{"formula": "In2S", "sg": "P31m", "xc": "r2SCAN+rVV10", "shear modulus μ [GPa]": 13.8, "E [GPa]": 36.0, "Poisson ratio (ν)": 0.30, "ρ_calc [g/cm^3]": 5.85, "K [GPa]": 30.5, "universal elastic anisotropy index": 4.0, "experimental value": "In2S (phase not stated): density 5.87 g/cm³"}
{"formula": "Pd3PtIn2", "sg": "Cmmm", "xc": "DFT (r2SCAN)", "shear modulus μ [GPa]": 44.6, "E [GPa]": 122, "Poisson ratio (ν)": 0.37, "ρ_calc [g/cm^3]": 12.4, "K [GPa]": 156, "universal elastic anisotropy index": 0.99}